DD-PBE0 on HSE06 geometries gives Cu on the Al site in corundum (aluminum(III) oxide) (charge -1, spin 1/2, about C1 symmetry, nucleus: O with 3 Al at 1.80 to 1.92 Å and 1 Cu at 2.16 Å, 2.16 Å from the atom with the most spin) an isotropic ¹⁷O hyperfine coupling a of -7.05 MHz, an axial ¹⁷O hyperfine coupling b (A∥ = a + 2b) of -3.34 MHz, a quadrupole coupling eQVzz/h of ¹⁷O of 2.62 MHz and a net spin on the atom (in its Voronoi cell) of 0.012 electrons.

r²SCAN on r²SCAN+rVV10 geometries gives a Hf atom (bonded to 4 Cl, and to 4 Cu of the surface) of intact adsorbed HfCl4 on clean (111) surface of copper (surface coverage 1.14 nm⁻²) a Bader charge of Hf (ground state) of 2.13 e, a Bader charge of Hf (with the core hole, counting its charge) of 1.80 e and an adsorbate's gain of Bader electrons with the core hole (which overstates the charge transfer) of 1.11.

ωB97X-D3(BJ) predicts that gaseous ReS2 (name: rhenium disulfide) has a harmonic wavenumber (mode 1 of 3 in ascending order) of 126 cm-1, a harmonic wavenumber (mode 2 of 3 in ascending order) of 576 cm-1 and a harmonic wavenumber (mode 3 of 3 in ascending order) of 580 cm-1.

transition-state theory on r²SCAN+rVV10 predicts that the reaction SiH3Me → SiH2Me* + H* (opening one of the surface's Si-O bonds; SiH3Me = methylsilane) on dried amorphous SiO2, with strained, exposed Si and 1.4 free OH per nm² (1.45 nm² cell, gas at 10 Pa) (remark: this method missed its lab check on sticking probabilities; one patch of a glass that a learned potential made; the slab has a lower form) has a Arrhenius activation energy of the reaction from the adsorbed state (250 °C) of 0.25 eV, a log10 of the prefactor of the reaction from the adsorbed state in s⁻¹ (250 °C) of 10.8, a log10 of the rate constant of the reaction from the adsorbed state in s⁻¹ (250 °C) of 8.4, a log10 of the reverse rate constant in s⁻¹ (250 °C) of -2.5 and a log10 of the forward rate per site in s⁻¹, ignoring the reverse reaction (250 °C) of 0.7.

ωB97M-V//r²SCAN+rVV10 gives the etch reaction SnF4(s) + 4 Hacac(g) → Sn(acac)4(g) + 4 HF(g) of bulk SnF4 [I4/mmm] (remark: only r2SCAN+rVV10 has a lab check's verdict) an overall reaction energy per atom removed of 2.01 eV.

optB88-vdW//rev-vdW-DF2 predicts that the reaction SiF* + H* → HF* + Si* on W(110) (remark: not checked against measurements) has a reaction energy (each species adsorbed separately) of 1.94 eV.

HSE06 predicts that Cr on the Ga site in indium gallium zinc oxide (InGaZnO4) [P2/m, monoclinic] (Ga and Zn ordered in rows, charge +1, spin 1, about Cs symmetry, nucleus: Zn with 4 O at 1.96 to 2.01 Å, 3.23 Å from the atom with the most spin, mean of 2 alike) (remark: the isotropic part lacks core polarization) has a principal ⁶⁷Zn hyperfine value (smallest in size) of 2.54 MHz, a principal ⁶⁷Zn hyperfine value (middle in size) of 2.63 MHz and a principal ⁶⁷Zn hyperfine value (largest in size) of 3.22 MHz.

HSE06-D3(BJ)//r²SCAN+rVV10 gives the ligand transfer O* + SF4 → O-SF3* + F*, which hands F to a top Hf atom (originally bonded to 5 O) on clean surface of amorphous HfO2 (surface unit cell of 1.19 nm²) (remark: not checked against measurements; one patch of a glass that a learned potential made) a reaction energy (from the separated reactants to the product) of -2.74 eV.

rev-vdW-DF2//r²SCAN+rVV10 gives the etch step (*Si)2(*SiBr)SiBr + Br2(g) → (*Si)2SiBr2 + *SiBr2 (Br2 breaking the Si-Si dimer bond) on dimer-reconstructed Si(100)-(2×1) surface with each dimer atom capped by one Br (surface unit cell of 1.18 nm²) (remark: r2SCAN+rVV10 missed its lab check on barriers; a ligand bridges two atoms, which the equation doesn't show; a lower path may exist) a reverse barrier of 0.52 eV.

r2SCAN predicts that the fcc Ir(001) / 3.4 O atoms per nm² / fcc Ir(001) junction (listed from the bottom up, close-packed rows parallel) (remark: an idealized interface) has a net Bader charge per area of the O of -2.9 e/nm².

rev-vdW-DF2 predicts that the reaction H2O* + F* → HF* + OH* on Co(0001) has a O-H distance in the transition state (breaking bond) of 1.31 Å, a H-F distance in the transition state (forming bond) of 1.08 Å, a magnitude of the transition state's imaginary frequency (rigid slab) of 119 cm-1, a net Bader charge on the adsorbate in the transition state of -0.66 e and a zero-point correction to the forward barrier of -0.07 eV.

optB88-vdW//rev-vdW-DF2 gives RuF adsorbed on Ru(0001) precovered with 7.9 SiF per nm² (1.02 nm² cell) (remark: the same calculation in rev-vdW-DF2 missed its lab check on clean surfaces; the layer rearranges into a lower form than its reference; the search may have missed a lower arrangement of the layer) a formation energy (against Ru(s), HF(g) and H2(g)) of 0.51 eV and a change in adsorption energy from the clean surface (positive if weaker) of 0.40 eV.